First-principles data

sulvanite-type copper tantalum sulfide by PET-MAD-S 1.6 (machine-learned potential) -> formation energy from the elements -0.75 eV/atom
Sn2Pb2HgSe5 in Cm by PET-OMat-S (machine-learned potential) -> formation energy from the elements -0.41 eV/atom
CdBe4S2Se3 in I-4m2 by GGA-PBEsol -> formation energy from the elements -0.80 eV/atom
monoclinic Mg2HgSe3 in C2/m by r²SCAN -> formation energy from the elements -0.96 eV/atom
rhombohedral Pr2SeH4 in R-3m by MACE-MPA-0 (machine-learned potential) -> formation energy from the elements -0.99 eV/atom
tetragonal Y4AuZn in P4/mmm by r²SCAN -> formation energy from the elements -0.43 eV/atom
monoclinic Ba2LaIrO6 in C2/m by GGA-PBEsol -> formation energy from the elements -2.41 eV/atom
orthorhombic Nb2Sn3Pb in Fdd2 by rMS-RPBEl (remark: doubtful: it includes the strain energy of another functional's geometry) -> formation energy from the elements -0.11 eV/atom
rhombohedral MnGaSbS in R3m by LDA (remark: not the ground state; doubtful: it includes the strain energy of another functional's geometry) -> formation energy from the elements -0.01 eV/atom
tetragonal Cd4Bi2O in I4/mmm by GGA-PBEsol -> formation energy from the elements -0.14 eV/atom
Zr2GeC MAX phase by r²SCAN+SOC -> formation energy from the elements -0.94 eV/atom
tetragonal Fe2ZnSi in P4/mmm by RPA@PBEsol (remark: doubtful: it includes the strain energy of another functional's geometry) -> formation energy from the elements -0.08 eV/atom